Computed values

Sr2TiMnO6 (P4/mmm, tetragonal), ε_[110] = +1.2%, uniaxial by PBEsol (remark: not the ground state) → mean transverse strain ε_trans -0.277 %
GeSSe (C2, monoclinic) by PET-OMAD-S (machine-learned potential) → shear modulus (VRH average) 31.31 GPa, VRH Young's modulus 78.02 GPa, ν_H 0.246, longitudinal sound velocity v_l (polycrystalline) 4.304 km s⁻¹, S-wave velocity of the polycrystalline material 2.498 km s⁻¹, elastic Debye temperature θ_D 302.7 K